DFT results

Task: estimate the PBEsol result for pretulite (scandium(III) phosphate).
Answer: formation energy -3.0 eV atom⁻¹

Q: What does LDA give for a (001) slab of FeB-type manganese monoboride (6.1 Å thick)?
A: The work function φ is 5.1 eV.

Q: What does PBE give for the point defect Li_i^× in V2Nb2BaO11 (R-3m, rhombohedral) (32 atoms/cell)?
A: The theoretical widest DOS gap near the Fermi level EF is 2.040 eV and the theoretical energy gap between occupied and unoccupied states is 0.000 eV.

Task: estimate the PBEsol result for a (110) slab of B2 RuTi (13.1 Å thick).
Answer: theoretical VBM–CBM gap 0.0 eV
As measured, bulk RuTi (B2, Pm-3m) has a band gap of 0 eV (a metal, no gap).

Q: What does optB88-vdW give for a thin film exposing the (100) face of PtIrSi2 (thickness ≈ 7 Å, indices referred to the ordered cell, Ni substituted for the outermost Ir)?
A: The work function φ is 5.0 eV.

Task: estimate the HSE06@PBE result for a (11-20) slab of AlInPAs (R3m, rhombohedral) (8.2 Å thick).
Answer: theoretical VBM–CBM gap 1.9 eV

Task: estimate the HSE06@PBE result for a (010) slab of ditantalum pentoxide (Cmmm, orthorhombic) (6.6 Å thick).
Answer: E_vac − E_CBM 3.0 eV
As measured, Ta2O5 (phase not stated) has an electron affinity of 3.2 eV.

Q: What does WC give for a (11-20) slab of ordered Sc0.5Al0.5N (P3m1, trigonal) (6.7 Å thick)?
A: The E_vac − E_CBM is 2.1 eV.

Q: What does PET-OMAD-S (machine-learned potential) give for GeBiTe2 (R-3m, rhombohedral)?
A: The elastic stiffness coefficient c44 is 40.05 GPa, the VRH Poisson's ratio is 0.344, the polycrystalline longitudinal sound velocity is 3.127 km/s, the polycrystalline transverse sound velocity is 1.524 km/s and the Debye characteristic temperature from elastic data is 166.5 K.

Q: What does PBE+D3(BJ) give for a freestanding sheet of SnNbS2Se2 (Cm, monoclinic) (2L)?
A: The density of states within about 0.2 eV of the Fermi energy is 0.427 states/eV per atom.

Q: What does HSE06 give for CaHF (F-43m)?
A: The theoretical Eg^dir is 6.670 eV.

Q: What does LAK give for L12 Pt3Ni (Pm-3m, cubic) (remark: not the ground state)?
A: The net spin moment is 0.6 μ_B/atom.

Task: estimate the PBEsol+D3(BJ) result for ordered Rb0.5Na0.5 (Pm-3m, cubic).
Answer: density of states within about 0.4 eV of the Fermi energy 0.605 states/eV per atom, Drude plasma energy ħω_p averaged over directions 3.456 eV and (ρλ)_avg over directions 27.77 10⁻¹⁶ Ω m²

Q: What does PBE give for the point defect V_Mo^× (next to 3 Se and 3 Te) in ordered MoSe0.5Te1.5 (P3m1, trigonal) (24-atom cell, chemical potentials of the pure elements) (remark: doubtful: it includes the strain energy of another functional's geometry)?
A: The E_form is 3.4 eV.

Task: estimate the PBEsol result for the (11-20) surface of Pb5S4Se (R-3m) (8.4 Å film).
Answer: average nearest-neighbor distance ⟨dNN⟩ 2.744 Å, slab thickness between the outermost nuclei 6.332 Å and minimum nearest-neighbour distance 2.726 Å

Task: estimate the SevenNet-l3i5 (machine-learned potential) result for a neutral N interstitial in HfZrN2 (P-3m1) (32-atom cell, from the pure elements).
Answer: E_form 2.4 eV